{"formula": "amorphous InGaZnO4 cooled from the melt at 270 K/ps", "case": "O atom (of a hydroxyl; neighbours Ga at 2.02 Å (which has 5 O), Zn at 2.07 Å (5 O), In at 2.23 Å (5 O); H at 0.974 Å; 0.97 Å from the defect) at interstitial H (charge +1; as a hydroxyl; nearest metals Zn at 2.6 Å, Ga at 2.7 Å, In at 2.7 Å, Zn at 2.7 Å and Zn at 2.8 Å), convolved with a 1 eV broadening function, energies calibrated on the observed peak of ZnO", "xc": "r2SCAN with half a core hole", "remark": "such values missed their lab check; a learned potential made the glass", "rising-edge energy at 0.25 Mb in the O K-edge absorption spectrum [eV]": 533.91, "normalized first moment of the O K-edge XAS spectrum over 528–548 eV [eV]": 540.41, "X-ray absorption peak energy Ep (O K edge, 1st of 2 peaks) [eV]": 540.2, "hν at the 2nd of 2 O K-edge absorption maxima [eV]": 546.6}